Formula, Symmetry, System, Functional, Remark, Result
Ni4Co4As3P, I4mm, -, r2SCAN meta-GGA, "doubtful: the average over energy may be far from the value at the Fermi level itself, and can even change the other way", density of electronic states g(E) within roughly 0.4 eV on either side of the Fermi level 0.446 states/eV per atom
ordered VMo0.25W0.75, Fmmm, -, HSEsol, -, density of electronic states g(E) within roughly 0.4 eV on either side of the Fermi level 0.721 states/eV per atom; maximum zone-centre phonon frequency ω_max of the modelled cell 320.9 1/cm; mixing energy relative to VMo and VW in the Cmmm structure 1.018 meV/atom
TaNb3Au, Cmmm, -, r2SCAN+SOC, -, density of electronic states g(E) within roughly 0.4 eV on either side of the Fermi level 0.919 states/eV per atom
Nb10CrRe, I4/mmm, -, DFT (PBEsol), -, density of electronic states g(E) within roughly 0.4 eV on either side of the Fermi level 1.075 states/eV per atom
Ga3TiN4, Pm-3m, -, DFT (PBEsol), -, density of electronic states g(E) within roughly 0.4 eV on either side of the Fermi level 0.265 states/eV per atom; VRH shear modulus G 114.2 GPa; aggregate Young's modulus Y (VRH) 293.1 GPa; maximum zone-centre phonon frequency ω_max of the modelled cell 552.0 1/cm; mixing energy relative to GaN and TiN in the Fm-3m structure 135.7 meV/atom; VRH Poisson's ratio 0.283
Ta3WN4, P-6m2, -, HSE06 hybrid DFT, -, density of electronic states g(E) within roughly 0.4 eV on either side of the Fermi level 0.266 states/eV per atom; VRH shear modulus G 238.1 GPa; aggregate Young's modulus Y (VRH) 592.1 GPa; C11 690.0 GPa; C12 236.3 GPa; C13 186.8 GPa
MoTi5N6, P-3m1, -, HSE06 hybrid DFT, -, density of electronic states g(E) within roughly 0.4 eV on either side of the Fermi level 0.373 states/eV per atom
OsMnSi4, P4/mmm, -, DFT (PBEsol), -, density of electronic states g(E) within roughly 0.4 eV on either side of the Fermi level 0.401 states/eV per atom; maximum zone-centre phonon frequency ω_max of the modelled cell 554.7 1/cm
AgZnAu4Cd2Ba2, C222, -, vdW-DF-cx, -, density of electronic states g(E) within roughly 0.4 eV on either side of the Fermi level 0.411 states/eV per atom
RuIr, C2/m, -, optB86b-vdW, -, density of electronic states g(E) within roughly 0.4 eV on either side of the Fermi level 0.983 states/eV per atom; ΔE_mix vs. P63/mmc Ru and P63/mmc Ir -76.27 meV/atom
MoTaTi6Ge4, C2/m, -, DFT (PBEsol), -, density of electronic states g(E) within roughly 0.4 eV on either side of the Fermi level 0.715 states/eV per atom
Sn3Fe2Mn, Cmmm, -, r2SCAN meta-GGA, -, density of electronic states g(E) within roughly 0.4 eV on either side of the Fermi level 0.544 states/eV per atom; spin polarization near the Fermi level -12.08 %; max. atomic spin moment ms 3.321 Bohr magnetons
InCo3C, Pm-3m, -, r2SCAN meta-GGA, "doubtful: a missing or small moment may come from starting with too little spin, or none", density of electronic states g(E) within roughly 0.4 eV on either side of the Fermi level 0.807 states/eV per atom; maximum zone-centre phonon frequency ω_max of the modelled cell 700.0 1/cm
ordered Ta2Si0.25Ge0.75, P422, -, TM, -, density of electronic states g(E) within roughly 0.4 eV on either side of the Fermi level 0.591 states/eV per atom
PdNi5Mg3Sb3, Imm2, -, r2SCAN meta-GGA, -, density of electronic states g(E) within roughly 0.4 eV on either side of the Fermi level 0.417 states/eV per atom; maximum zone-centre phonon frequency ω_max of the modelled cell 292.2 1/cm; mixing energy relative to MgPd2Sb and MgNi2Sb in the Fm-3m structure 14.05 meV/atom
Hf3Nb5Ru4, I4/mmm, +2% uniaxial strain along [001], DFT (PBEsol), -, "density of electronic states g(E) within roughly 0.4 eV on either side of the Fermi level 0.814 states/eV per atom; σ (uniaxial, tension positive) 2.486 GPa"
AgGaSe2, Amm2, -, N12, -, density of electronic states g(E) within roughly 0.4 eV on either side of the Fermi level 0.218 states/eV per atom
paramontroseite vanadium(IV) oxide, Pnma, +1.8% shear strain between [001] and [100], r2SCAN meta-GGA, -, density of electronic states g(E) within roughly 0.4 eV on either side of the Fermi level 0.415 states/eV per atom; spin polarization near the Fermi level 99.93 %; max. atomic spin moment ms 0.922 Bohr magnetons; strain energy Es 0.529 meV/atom; shearing stress (τ) 0.899 GPa
Al2IrRu2Mo, I4mm, -, r2SCAN+SOC, -, density of electronic states g(E) within roughly 0.4 eV on either side of the Fermi level 0.446 states/eV per atom
Al3Co5, Im-3m, -, r2SCAN+SOC, -, density of electronic states g(E) within roughly 0.4 eV on either side of the Fermi level 0.386 states/eV per atom; max. atomic spin moment ms 2.155 Bohr magnetons; largest magnitude of the atomic orbital moment μL 0.066 Bohr magnetons
Al2ZnLaGe, Fmm2, -, optB88-vdW, -, density of electronic states g(E) within roughly 0.4 eV on either side of the Fermi level 0.448 states/eV per atom
BaSrAg4Ge2Si2, Amm2, -, DFT-LDA, -, density of electronic states g(E) within roughly 0.4 eV on either side of the Fermi level 0.353 states/eV per atom
SnCd2GeAs4, I-42m, -, HSEsol, -, density of electronic states g(E) within roughly 0.4 eV on either side of the Fermi level 0.051 states/eV per atom
Ni2Zr6ON, C2/m, -, MS-B86bl, -, density of electronic states g(E) within roughly 0.4 eV on either side of the Fermi level 0.615 states/eV per atom
Ta2NbVS8, Pmm2, -, DFT-LDA, -, density of electronic states g(E) within roughly 0.4 eV on either side of the Fermi level 0.701 states/eV per atom; max. atomic spin moment ms 0.000 Bohr magnetons; spin polarization near the Fermi level -0.27 %
MgPd2O3, Immm, -, optPBE-vdW, -, density of electronic states g(E) within roughly 0.4 eV on either side of the Fermi level 0.479 states/eV per atom
Sc3HfZr2Ni6, C2/m, +1% biaxial strain in the (001) plane, vdW-DF3-opt1, -, density of electronic states g(E) within roughly 0.4 eV on either side of the Fermi level 0.888 states/eV per atom
ZnRh2Nb, Immm, -, WC, -, density of electronic states g(E) within roughly 0.4 eV on either side of the Fermi level 0.782 states/eV per atom
Al2Ni, Pnnm, on the lattice of NiSi2, DFT (PBEsol), -, density of electronic states g(E) within roughly 0.4 eV on either side of the Fermi level 0.486 states/eV per atom; maximum zone-centre phonon frequency ω_max of the modelled cell 473.4 1/cm
Ti2Zr3NbN6, P-3m1, -, r2SCAN+SOC, -, density of electronic states g(E) within roughly 0.4 eV on either side of the Fermi level 0.385 states/eV per atom
Ga2AlBaSi, I4mm, -, DFT (PBEsol), -, density of electronic states g(E) within roughly 0.4 eV on either side of the Fermi level 0.289 states/eV per atom; VRH shear modulus G 39.70 GPa; aggregate Young's modulus Y (VRH) 97.61 GPa; C11 95.96 GPa; C12 45.39 GPa; C13 36.12 GPa
Au5Ge, P-1, -, DFT (PBEsol), -, density of electronic states g(E) within roughly 0.4 eV on either side of the Fermi level 0.335 states/eV per atom